With HSE06 on r²SCAN geometries, we obtain for an O atom (bonded to 1 In and 2 Zn; 1.68 Å from the defect) at interstitial H (charge +1; as a hydroxyl; nearest metals Zn at 2.4 Å, Zn at 2.4 Å, In at 2.6 Å, Zn at 2.7 Å and In at 2.9 Å) in amorphous InGaZnO₄ quenched at 3 K/ps (remark: such values missed their lab check; a learned potential made the glass) a ¹⁷O quadrupolar coupling constant C_Q of -3.67 MHz.